Computed values

According to scalar-relativistic r2SCAN, a pair of neutral Te and Ta atoms in vacuum (lowest electronic state found, relative to the separate atoms) (remark: not checked against measurements; lacks spin-orbit coupling, which matters here) has a two-body interaction energy at 1.1 Å separation of 191.6 eV, a two-body interaction energy at 1.2 Å separation of 126.5 eV, a two-body interaction energy at 1.3 Å separation of 83.74 eV, a two-body interaction energy at 1.4 Å separation of 55.94 eV, a two-body interaction energy at 1.5 Å separation of 36.38 eV and a two-body interaction energy at 1.6 Å separation of 23.01 eV.
At the scalar-relativistic PBE0 level, a pair of neutral Ne and Cl atoms in vacuum (lowest electronic state found, relative to the separate atoms) (remark: not checked against measurements) shows a two-body interaction energy at 2.6 Å separation of 0.063 eV and a two-body interaction energy at 2.8 Å separation of 0.020 eV.